DFT results

According to r2SCAN meta-GGA, brittle cleavage parallel to the (0001) crystallographic plane of SiC (silicon carbide) [P6_3mc, hexagonal] (wurtzite, asymmetric cut between planes 1.90 Å apart, Si outermost on one half, C on the other) (remark: may depend on the slab's thickness) has a largest site magnetic moment with the two halves moved rigidly far apart of 0.44 μB. According to RPBE on rescaled r2SCAN geometries, a freestanding [2-1-10]-oriented nanowire, 1.18 nm in diameter, of TaSi2 (tantalum disilicide) [P6_222, hexagonal] (wire stoichiometry Ta12Si24, 36 atoms in the 1D unit cell) (remark: partly reconstructed from the ideal cut) has a maximum atomic magnetic moment of 0.16 μB, a minimum local magnetic moment (negative if antiparallel to the largest) of -0.01 μB and a sum of local magnetic moments per 36-atom cell of 0.35 μB. At the RPBE on rescaled r2SCAN geometries level, a freestanding [100]-oriented nanowire, 0.63 nm in diameter, of Ta2Si (ditantalum silicide) [I4/mcm, tetragonal] (wire stoichiometry Ta8Si4, 12 atoms in the 1D unit cell) shows a maximum atomic magnetic moment of 0.14 μB, a minimum local magnetic moment (negative if antiparallel to the largest) of -0.01 μB and a sum of local magnetic moments per 12-atom cell of 0.47 μB. According to r2SCAN meta-GGA, a freestanding (110) thin film (t = 0.47 nm) of TaC (tantalum carbide) [Fm-3m, cubic] (3-atomic-layer-thick film) (remark: magnetic here, unlike the bulk, perhaps spuriously) has a maximum atomic magnetic moment of 0.22 μB, a minimum local magnetic moment (negative if antiparallel to the largest) of -0.03 μB and a sum of local magnetic moments per 6-atom cell of 0.39 μB. According to PBEsol on rescaled r2SCAN geometries, a freestanding [001]-oriented nanowire, 0.78 nm in diameter, of TiSi2 (titanium disilicide) [Cmcm, orthorhombic] (wire stoichiometry Ti4Si8, 12 atoms in the 1D unit cell) has a maximum atomic magnetic moment of 0.80 μB, a minimum local magnetic moment (negative if antiparallel to the largest) of -0.04 μB and a sum of local magnetic moments per 12-atom cell of 1.07 μB. At the RPBE on rescaled r2SCAN geometries level, a free-standing 0.22 nm thick (110) film of Ru2Al3 [I4/mmm] (1 atomic layer) shows a maximum atomic magnetic moment of 0.99 μB, a minimum local magnetic moment (negative if antiparallel to the largest) of -0.99 μB and a sum of local magnetic moments per 5-atom cell of 0.00 μB. According to r2SCAN meta-GGA, a freestanding [0001]-oriented nanowire, 0.79 nm in diameter, of Ta2N (ditantalum nitride) [P-3m1, trigonal] (wire stoichiometry Ta12N6, 18 atoms in the 1D unit cell) (remark: magnetic here, unlike the bulk, perhaps spuriously) has a maximum atomic magnetic moment of 0.26 μB, a minimum local magnetic moment (negative if antiparallel to the largest) of -0.18 μB and a sum of local magnetic moments per 18-atom cell of 0.84 μB. According to r2SCAN meta-GGA, brittle cleavage parallel to the (100) crystallographic plane of BP (boron phosphide) [F-43m, cubic] (fracture surfaces ending in P and B layers respectively, originally 1.13 Å apart) has a largest site magnetic moment with the two halves pulled rigidly apart by 1.4 Å of 0.30 μB, a largest site magnetic moment with the two halves pulled rigidly apart by 1.9 Å of 0.47 μB, a largest site magnetic moment with the two halves pulled rigidly apart by 2.6 Å of 0.53 μB and a largest site magnetic moment with the two halves pulled rigidly apart by 3.6 Å of 0.55 μB. At the r2SCAN meta-GGA level, a freestanding [111]-oriented nanowire, 0.43 nm in diameter, of HfN (hafnium nitride) [Fm-3m, cubic] (wire stoichiometry Hf5N5, 10 atoms in the 1D unit cell) (remark: magnetic here, unlike the bulk, perhaps spuriously; not relaxed again in its lowest spin state; another spin state competes; a lower magnetic state may have been missed) shows a maximum atomic magnetic moment of 0.24 μB, a minimum local magnetic moment (negative if antiparallel to the largest) of -0.03 μB and a sum of local magnetic moments per 10-atom cell of 0.63 μB. At the r2SCAN meta-GGA level, cleavage through a sheet of Sn on Ge sites in the (111) plane of Ge [Fd-3m] (1.79 Sn per nm² or 1 per 4 primitive cells of the plane, neutral cell, cut between atomic planes 2.46 Å apart) shows a largest site magnetic moment with the two halves pulled rigidly apart by 2.2 Å of 0.27 μB and a largest site magnetic moment with the two halves moved rigidly far apart of 0.30 μB. At the r2SCAN meta-GGA level, brittle cleavage parallel to the (111) crystallographic plane of Nb (niobium) [Im-3m, cubic] (cut across the 0.95 Å interlayer gap) (remark: r2SCAN probably overstates the clean faces' magnetism) shows a largest site magnetic moment with the two halves pulled rigidly apart by 1.4 Å of 0.38 μB, a largest site magnetic moment with the two halves pulled rigidly apart by 1.9 Å of 0.96 μB, a largest site magnetic moment with the two halves pulled rigidly apart by 2.6 Å of 1.12 μB, a largest site magnetic moment with the two halves pulled rigidly apart by 3.6 Å of 1.16 μB and a largest site magnetic moment with the two halves moved rigidly far apart of 1.17 μB. According to PBEsol on rescaled r2SCAN geometries, a freestanding [0001]-oriented nanowire, 0.87 nm in diameter, of NbSi2 (niobium disilicide) [P6_222, hexagonal] (wire stoichiometry Nb9Si18, 27 atoms in the 1D unit cell) (remark: partly reconstructed from the ideal cut; functionals differ widely on its moments) has a maximum atomic magnetic moment of 0.00 μB. According to r2SCAN meta-GGA, brittle cleavage along a (0001) sheet of Al solutes occupying Ru lattice sites in Ru (ruthenium) [P6_3/mmc, hexagonal] (1 Al per 2 primitive in-plane unit cells (planar density 7.9 × 10¹⁴ cm⁻²), electrically neutral cell, fracture plane between layers initially 2.13 Å apart) (remark: r2SCAN probably overstates the clean faces' magnetism) has a largest site magnetic moment with the two halves pulled rigidly apart by 0.45 Å of 0.37 μB, a largest site magnetic moment with the two halves pulled rigidly apart by 0.54 Å of 0.41 μB, a largest site magnetic moment with the two halves pulled rigidly apart by 0.65 Å of 0.44 μB, a largest site magnetic moment with the two halves pulled rigidly apart by 0.9 Å of 0.48 μB, a largest site magnetic moment with the two halves pulled rigidly apart by 1.4 Å of 0.49 μB and a largest site magnetic moment with the two halves pulled rigidly apart by 2.2 Å of 0.51 μB. According to PBEsol on rescaled r2SCAN geometries, a freestanding (100) thin film (t = 0.69 nm) of NbAs (niobium arsenide) [I4_1md, tetragonal] (4-atomic-layer-thick film) (remark: functionals differ widely on its moments) has a maximum atomic magnetic moment of 0.00 μB. At the r2SCAN meta-GGA level, a freestanding (11-20) thin film (t = 1.13 nm) of MoP (molybdenum phosphide) [P-6m2, hexagonal] (7-atomic-layer slab, ordered H adsorption on the top side at a coverage of 5.6 × 10¹⁴ atoms/cm²) (remark: magnetic here, unlike the bulk, perhaps spuriously; functionals differ widely on its moments) shows a maximum atomic magnetic moment of 1.42 μB, a minimum local magnetic moment (negative if antiparallel to the largest) of -0.03 μB and a sum of local magnetic moments per 15-atom cell of 2.14 μB. According to r2SCAN meta-GGA, brittle cleavage along a (10-10) sheet of Se solutes occupying N lattice sites in AlN (aluminum nitride) [P6_3mc, hexagonal] (wurtzite phase, Se areal density 1.62 nm⁻², i.e. 1 per 4 in-plane primitive cells, no net charge, cleavage between atomic layers separated by 1.79 Å, mixed Al/N termination on each side) has a largest site magnetic moment with the two halves pulled rigidly apart by 0.25 Å of 0.08 μB, a largest site magnetic moment with the two halves pulled rigidly apart by 0.45 Å of 0.08 μB, a largest site magnetic moment with the two halves pulled rigidly apart by 0.65 Å of 0.08 μB, a largest site magnetic moment with the two halves pulled rigidly apart by 0.9 Å of 0.07 μB, a largest site magnetic moment with the two halves pulled rigidly apart by 1.4 Å of 0.07 μB and a largest site magnetic moment with the two halves pulled rigidly apart by 2.2 Å of 0.07 μB.